Computed values

crystal & symmetry & method & formation energy from the elements [eV/atom] \\
\hline
MgTe$_{4}$Zn$_{3}$ & P3m1 & PET-OMAD-S+D3(BJ) (machine-learned potential) & -0.41 \\